Computed values

Crystal & Symmetry & Theory & Remark & Result \\
\hline
TaCrSiC3 & P3m1 & HISS & - & net magnetic moment μ 0.50 Bohr magnetons per atom \\
Ba$_4$AgZn & P4/mmm & DFT-PBEsol & - & resistivity–mean free path product in the basal plane 15.99 10⁻¹⁶ Ω m²; ρλ figure of merit for c-axis transport 29.50 10⁻¹⁶ Ω m²; isotropic Poisson ratio (VRH) 0.236; aggregate compressional wave velocity V$_P$ 2.466 km/s; isotropic aggregate V$_S$ 1.451 km/s; θ$_D$ from the mean sound velocity 139.7 K \\
MgTa2C & P63/mmc & hybrid DFT (HSE06) & doubtful: it includes the strain energy of another functional's geometry & formation energy per atom -0.41 eV atom⁻¹ \\
CsK3Zn2Se4 & Cm & DFT (r2SCAN) & - & mean bond length between the Cs site and its 8 nearest neighbours 3.582 angstrom \\